single Co adatom on Cu(111) with 0.25 ML Al substituted into the top layer
functional: transition-state theory on PBEsol with r²SCAN+rVV10's prefactor
remark: not checked against measurements; the added element's arrangement is assumed; only a scale, as the barrier is under 3 kT
hop frequency per pathway in the easiest direction at 250 °C: 2.1e+11 s⁻¹
hop frequency per pathway in the easiest direction at 400 °C: 3.7e+11 s⁻¹